{"compound": "bare (111) surface of cubic bixbyite In2O3", "system": "surface In atom (bonded to 5 O, and to F of the adsorbate; 1.0 Å below the adsorbate-free surface's top heavy atom; one of 4 alike) beside reacted NF3 (split into NO (with O from the slab, on O) and 3 × F (on In)), coverage 0.56 per nm²", "method": "HSE06 ΔSCF on r²SCAN+rVV10 geometries", "remark": "its lab check passed, but had no case like this; its calibration, in a metal, may not carry over; other products may be lower", "In 3d5/2 core-level binding energy (CLBE, from the surface's pre-adsorption vacuum level, aligned to one measured peak) [eV]": 449.75}